BaOsIrB2 (space group Fdd2, No. 43) by DFT-r2SCAN -> total magnetic moment per atom 0.00 μB per atom
Mn3Ni2Zn (space group C2/m, No. 12), (310) slab by DFT-r2SCAN -> electron work function 4.64 eV
Ta3O2 (space group P4/mmm, No. 123) by DFT-r2SCAN -> shear modulus of elasticity 124 GPa, elastic modulus 316 GPa
CaPr2YZn2 (space group P4mm, No. 99) by DFT-r2SCAN (remark: 4f levels left out) -> computed E_gap 0.00 eV